Computed values

SCAN predicts that RuNi2Cu5 (C2/m) has a spin polarization near the Fermi level of -23.79 % and a maximum local spin moment of 1.514 Bohr magnetons.
PBEsol predicts that tetragonal IrFe4 (No. 87) (+2.4% biaxial strain parallel to (100)) has a unit-cell edge length c of 2.903 Å, a mass density of 11.42 g cm⁻³, an average nearest-neighbor distance ⟨d_NN⟩ of 2.455 Å, a shortest Ir–X distance (X in the first shell) of 2.535 Å, a longest Ir–neighbour distance in the first coordination sphere of 2.903 Å and a perpendicular strain ε_⊥ along the (100) normal of -2.202 %.
SevenNet-0 (machine-learned potential) gives MnFe (C2/m) a formation enthalpy of 0.01 eV atom⁻¹.
PBEsol+DMFT gives HfTi3C3Si (R3m) (+0.5% uniaxial strain along [0001]) a maximum PM-phase persistent d-shell moment of 0.065 Bohr magnetons, a largest instantaneous d-shell magnetic moment of 1.532 Bohr magnetons and a QP mass enhancement of 1.080.
PET-OMat-S (machine-learned potential) gives tetragonal GaHgMn2 (No. 123) a bulk modulus B of 75 GPa.
PBEsol gives hexagonal Ni5Sn (No. 189) a bulk modulus B of 202 GPa.
MACE-MPA-0 (machine-learned potential) gives tetragonal ScLaOTe2 (No. 129) a Hill shear modulus of 26.64 GPa, a Hill Young's modulus E_H of 67.99 GPa, a C11 of 100.8 GPa, a C12 of 48.59 GPa, a C13 of 28.98 GPa and a C33 of 62.06 GPa.
HSE06 gives monoclinic CrVP8 (No. 5) a computed energy gap of 0.00 eV.
rSCAN gives rock-salt VN (under 4 GPa) an electronic density of states near the Fermi level (within about 0.2 eV) of 0.791 states/eV per atom and a mean magnitude of the group velocity on the Fermi surface of 4.544 10⁵ m/s.
PET-MAD-S 1.6 (machine-learned potential) gives Sn4Ge2S3Te3 (P2/m) (at 1.5 GPa) a volume per atom of 26.5 Å³ per atom.
HSE06 predicts that scheelite NbLuO4 has a volume per atom of 12.0 Å³ per atom.
HSE06 gives tetragonal Ba2SH2 (No. 139) a formation enthalpy of -1.20 eV atom⁻¹.